First-principles data

compound & symmetry & case & theory & remark & isotropic ²⁹Si hyperfine coupling a [MHz] & axial ²⁹Si hyperfine coupling b (A∥ = a + 2b) [MHz] \\
\hline
diamond cubic silicon & - & substitutional manganese atom (Mn_Si), charge -2, spin 5/2, about Td symmetry, nucleus: Si with 4 Si at 2.33 to 2.36 Å, 3.87 Å from the atom with the most spin, mean of 12 alike & DD-PBE0 on HSE06 geometries & rough, as it's sensitive to the k-mesh; the isotropic part lacks core polarization & -4.97 & -0.41 \\
4H-SiC & P63mc & Mg on Si's site next to interstitial H, 4H polytype, charge 0, spin 1/2, on the quasi-cubic site of Si, about C1 symmetry, nucleus: Si with 4 C at 1.86 to 1.91 Å, 1.87 Å from the atom with the most spin & HSE06 hybrid DFT & the isotropic part lacks core polarization & 25.5 & 0.36 \\